Calculated properties

HSE03+SOC gives BaLuP₂O₈ [P3̄m1] (under biaxial strain of +2% in the (0001) plane, other dimensions fixed) a computed band gap of 0.00 eV. DFT (LDA) gives Mg₆CdAl [P4/mmm] (cell parameters taken from Mg₆InAl) a computed band gap of 0.00 eV. Hartree-Fock predicts that BaBiCuTe₂Se [Cmc2₁] has a computed band gap of 6.46 eV. MS2 gives In₃SiSn₄ [Cmmm] a computed band gap of 0.00 eV. hybrid DFT (HSE06) gives CsCl-type CoSi [Pm3̄m] (in the ferromagnetic phase) a computed band gap of 0.00 eV. MS-PBEl gives orthorhombic CrB (+3% [001]/[010] shear strain) a computed band gap of 0.00 eV. When unstrained CrB (orthorhombic, Bf type, Cmcm) is measured, the band gap is 0 eV (metallic, no gap). hybrid DFT (HSE06) predicts that PdSBr [C2/m] ((001) plane strained biaxially by -1.5%) has a computed band gap of 1.43 eV. RS-DDH+SOC predicts that C10H10Br4N2Pt [C2/m] (+4.5% shear strain between [001] and [010]) has a computed band gap of 2.37 eV.